[r2SCAN+rVV10 shifted to the HSE06 gap] Cs2HfTe3 [Cmcm, #63]: a-axis refractive index at 589 nm = 2.54, b-axis refractive index at 589 nm = 2.56, real part of the refractive index for E ∥ c at 589 nm = 2.23
[r2SCAN+rVV10 shifted to the HSE06 gap] Br8H2OsTl [C2/m, #12]: real part of the refractive index at 589 nm with the electric field 32° off the a axis = 1.50, n at 589 nm along the indicatrix axis 41° from the crystallographic c axis = 1.50, b-axis refractive index at 589 nm = 2.43
[r2SCAN shifted to the HSE06 gap] BaBiAsO6 [P312]: ordinary-ray index of refraction at a wavelength of 589 nm = 2.05, real part of the refractive index for E ∥ c at 589 nm = 1.91
[r2SCAN shifted to the HSE06 gap] W2O3(PO4)2 [Pnnm]: a-axis refractive index at 589 nm = 2.02, b-axis refractive index at 589 nm = 2.07, real part of the refractive index for E ∥ c at 589 nm = 1.96
[r2SCAN shifted to the HSE06 gap] F8RbTaTl2 [P2/m, #10]: real part of the refractive index at 589 nm with the electric field 37° off the a axis = 1.59, n at 589 nm along the indicatrix axis 42° from the crystallographic c axis = 1.62, b-axis refractive index at 589 nm = 1.64
[r2SCAN+rVV10 shifted to the HSE06 gap] C20H34N2NiO4P2S4 [P-1, #2]: n at 589 nm along the indicatrix axis 48° from the crystallographic c axis = 1.70, index of refraction at 39° to the b-axis for a wavelength of 589 nm = 1.79, real part of the refractive index at 589 nm with the electric field 48° off the a axis = 1.83
[r2SCAN+U shifted to the HSE06 gap] MnMoO6Sr2 [C2/c, #15]: b-axis refractive index at 589 nm = 2.59, n at 589 nm along the indicatrix axis 10° from the crystallographic c axis = 2.70, real part of the refractive index at 589 nm with the electric field 10° off the a axis = 2.93
[r2SCAN+rVV10 shifted to the HSE06 gap] Pm2PrRb3S6 [C2/m, #12]: refractive index at 589 nm normal to the ab plane = 2.18, a-axis refractive index at 589 nm = 2.31, b-axis refractive index at 589 nm = 2.31
[r2SCAN+U shifted to the HSE06 gap] delafossite CuFeO2 [R-3m, #166]: ordinary-ray index of refraction at a wavelength of 589 nm = 3.59, real part of the refractive index for E ∥ c at 589 nm = 3.35
[r2SCAN shifted to the HSE06 gap] RuNb3(PO4)6 [R3]: ordinary-ray index of refraction at a wavelength of 589 nm = 2.04, real part of the refractive index for E ∥ c at 589 nm = 1.97
[r2SCAN+rVV10 shifted to the HSE06 gap] Br8KNa2Nb [P-1, #2]: n at 589 nm along the indicatrix axis 43° from the crystallographic c axis = 2.41, index of refraction at 23° to the b-axis for a wavelength of 589 nm = 2.28, n at 589 nm along the indicatrix axis 47° from the crystallographic c axis = 3.19
[r2SCAN+U shifted to the HSE06 gap] F5Ni3O [P1, #1]: real part of the refractive index at 589 nm with the electric field 12° off the a axis = 1.71, index of refraction at 35° to the b-axis for a wavelength of 589 nm = 1.71, n at 589 nm along the indicatrix axis 37° from the crystallographic c axis = 1.76
[r2SCAN+rVV10 shifted to the HSE06 gap] C32H30N10O4S2 [P-1, #2]: index of refraction at 32° to the b-axis for a wavelength of 589 nm = 1.74, n at 589 nm along the indicatrix axis 40° from the crystallographic c axis = 1.88, real part of the refractive index at 589 nm with the electric field 45° off the a axis = 2.11
[r2SCAN+rVV10 shifted to the HSE06 gap] Cl5GeRbSr [C2/c, #15]: n at 589 nm along the indicatrix axis 15° from the crystallographic c axis = 1.74, b-axis refractive index at 589 nm = 1.75, real part of the refractive index at 589 nm with the electric field 38° off the a axis = 1.82
[r2SCAN+rVV10 shifted to the HSE06 gap] C2H4N3O4PZn [Pca21, #29]: a-axis refractive index at 589 nm = 1.59, b-axis refractive index at 589 nm = 1.70, real part of the refractive index for E ∥ c at 589 nm = 1.64
[r2SCAN+rVV10 shifted to the HSE06 gap] AsTeCl [P3m1]: ordinary-ray index of refraction at a wavelength of 589 nm = 4.67, real part of the refractive index for E ∥ c at 589 nm = 3.76
[r2SCAN+rVV10 shifted to the HSE06 gap] Ag3Te8Y3Zr [R-3m, #166]: ordinary-ray index of refraction at a wavelength of 589 nm = 3.85, real part of the refractive index for E ∥ c at 589 nm = 3.70
[r2SCAN shifted to the HSE06 gap + spin-orbit coupling] Li3YBi2Se6 [C2/m]: refractive index at 589 nm normal to the ab plane = 3.78, a-axis refractive index at 589 nm = 4.38, b-axis refractive index at 589 nm = 4.45
[r2SCAN+U+rVV10 shifted to the HSE06 gap] NiO6S2 [R3, #146]: ordinary-ray index of refraction at a wavelength of 589 nm = 1.77, real part of the refractive index for E ∥ c at 589 nm = 1.70
[r2SCAN shifted to the HSE06 gap] Ag3AuO2 [R-3m, #166]: ordinary-ray index of refraction at a wavelength of 589 nm = 2.67, real part of the refractive index for E ∥ c at 589 nm = 2.70
[r2SCAN+rVV10 shifted to the HSE06 gap] MgS3SbTl [P21/m, #11]: n at 589 nm along the indicatrix axis 17° from the crystallographic c axis = 2.73, real part of the refractive index at 589 nm with the electric field 15° off the a axis = 3.32, b-axis refractive index at 589 nm = 3.38
[r2SCAN+rVV10 shifted to the HSE06 gap] Cl3CsI [I4/mmm, #139]: ordinary-ray index of refraction at a wavelength of 589 nm = 3.36, real part of the refractive index for E ∥ c at 589 nm = 2.18
[r2SCAN shifted to the HSE06 gap] Cd4OS3 [Pmn21, #31]: a-axis refractive index at 589 nm = 2.48, b-axis refractive index at 589 nm = 2.52, real part of the refractive index for E ∥ c at 589 nm = 2.57
[r2SCAN shifted to the HSE06 gap + spin-orbit coupling] AgBi3Li2Se6 [C2/m, #12]: b-axis refractive index at 589 nm = 4.71, n at 589 nm along the indicatrix axis 42° from the crystallographic c axis = 4.87, real part of the refractive index at 589 nm with the electric field 29° off the a axis = 5.14